At the Stillinger-Weber (force field) level, Cd7ZnTe8 (P3m1) shows a stiffness matrix element C44 of 17.50 GPa, a Poisson's ratio νH in the Hill approximation of 0.304, a polycrystalline longitudinal sound velocity of 3.476 km/s, a shear sound speed (polycrystalline) of 1.845 km/s and a Debye temperature (elastic) of 191.0 K. At the HSE06 level, Ga₂Rh₃Ca (P6/mmm, No. 191) shows a stiffness matrix element C44 of 75.91 GPa, a Poisson's ratio νH in the Hill approximation of 0.298, a polycrystalline longitudinal sound velocity of 5.300 km/s, a shear sound speed (polycrystalline) of 2.842 km/s and a Debye temperature (elastic) of 366.6 K. According to HSE06, AuPdHf₂ (Fm3̄m, No. 225) has a stiffness matrix element C44 of 40.70 GPa and a Poisson's ratio νH in the Hill approximation of 0.430. At the PET-OMAD-S (machine-learned potential) level, CuCa₂SrN (P4/mmm, No. 123) shows a stiffness matrix element C44 of 20.27 GPa, a Poisson's ratio νH in the Hill approximation of 0.255, a polycrystalline longitudinal sound velocity of 4.833 km/s, a shear sound speed (polycrystalline) of 2.773 km/s and a Debye temperature (elastic) of 320.4 K. At the PET-MAD-S 1.6 (machine-learned potential) level, B₂Ga₂Al₃As₇ (R3m, No. 160) shows a stiffness matrix element C44 of 47.55 GPa, a Poisson's ratio νH in the Hill approximation of 0.234, a Vickers hardness (empirical model) of 7.685 GPa, a polycrystalline longitudinal sound velocity of 5.711 km/s, a shear sound speed (polycrystalline) of 3.365 km/s and a Debye temperature (elastic) of 407.4 K. At the PET-OMat-S (machine-learned potential) level, Ga₂IrRuLu (I4̄m2, No. 119) shows a stiffness matrix element C44 of 5.76 GPa, a Poisson's ratio νH in the Hill approximation of 0.418, a polycrystalline longitudinal sound velocity of 3.763 km/s, a shear sound speed (polycrystalline) of 1.409 km/s and a Debye temperature (elastic) of 182.1 K. According to PET-MAD-S 1.6 (machine-learned potential), SrPdSi (P63/mmc) has a stiffness matrix element C44 of 28.19 GPa, a Poisson's ratio νH in the Hill approximation of 0.335, a polycrystalline longitudinal sound velocity of 4.700 km/s, a shear sound speed (polycrystalline) of 2.339 km/s and a Debye temperature (elastic) of 272.4 K. According to SevenNet-l3i5 (machine-learned potential), Ge₇Si₅C₂ (R3m, No. 160) has a stiffness matrix element C44 of 34.80 GPa, a Poisson's ratio νH in the Hill approximation of 0.335, a Vickers hardness (empirical model) of 4.656 GPa, a polycrystalline longitudinal sound velocity of 5.433 km/s, a shear sound speed (polycrystalline) of 2.708 km/s and a Debye temperature (elastic) of 339.1 K. At the BEEF-vdW level, InLuLiCa (F4̄3m, No. 216) shows a stiffness matrix element C44 of 36.80 GPa, a Poisson's ratio νH in the Hill approximation of 0.218, a polycrystalline longitudinal sound velocity of 3.681 km/s, a shear sound speed (polycrystalline) of 2.210 km/s and a Debye temperature (elastic) of 243.7 K. At the PET-OMat-S (machine-learned potential) level, Mn₂P (dimanganese phosphide) (I4/mcm, No. 140) shows a stiffness matrix element C44 of 66.54 GPa, a Poisson's ratio νH in the Hill approximation of 0.255, a polycrystalline longitudinal sound velocity of 5.585 km/s, a shear sound speed (polycrystalline) of 3.204 km/s and a Debye temperature (elastic) of 476.1 K. At the PET-OMat-S (machine-learned potential) level, RhAlF6 (R-3) shows a stiffness matrix element C44 of 72.65 GPa, a Poisson's ratio νH in the Hill approximation of 0.128, a polycrystalline longitudinal sound velocity of 4.996 km/s, a shear sound speed (polycrystalline) of 3.264 km/s and a Debye temperature (elastic) of 467.6 K. At the MACE-MPA-0 (machine-learned potential) level, Ta₂Si₃C₅ (P3m1, No. 156) shows a stiffness matrix element C44 of 54.37 GPa, a Poisson's ratio νH in the Hill approximation of 0.318, a polycrystalline longitudinal sound velocity of 6.307 km/s, a shear sound speed (polycrystalline) of 3.257 km/s and a Debye temperature (elastic) of 473.2 K. According to PET-OMAD-S (machine-learned potential), BiAuS₂ (R3̄m, No. 166) has a stiffness matrix element C44 of 3.06 GPa, a Poisson's ratio νH in the Hill approximation of 0.432, a polycrystalline longitudinal sound velocity of 2.914 km/s, a shear sound speed (polycrystalline) of 1.009 km/s and a Debye temperature (elastic) of 112.4 K. At the PET-OMAD-S (machine-learned potential) level, Cd₅OS₄ (I4̄m2, No. 119) shows a stiffness matrix element C44 of 21.82 GPa, a Poisson's ratio νH in the Hill approximation of 0.389, a polycrystalline longitudinal sound velocity of 4.122 km/s, a shear sound speed (polycrystalline) of 1.760 km/s and a Debye temperature (elastic) of 209.2 K. At the r2SCAN level, AlY₂Mg (Fm3̄m, No. 225) shows a stiffness matrix element C44 of 63.22 GPa, a Poisson's ratio νH in the Hill approximation of 0.222, a polycrystalline longitudinal sound velocity of 5.357 km/s, a shear sound speed (polycrystalline) of 3.204 km/s and a Debye temperature (elastic) of 361.2 K. At the PET-OMat-S (machine-learned potential) level, CdRh₃Ca₂ (R3̄m, No. 166) shows a stiffness matrix element C44 of 35.16 GPa, a Poisson's ratio νH in the Hill approximation of 0.324, a polycrystalline longitudinal sound velocity of 4.566 km/s, a shear sound speed (polycrystalline) of 2.332 km/s and a Debye temperature (elastic) of 289.0 K.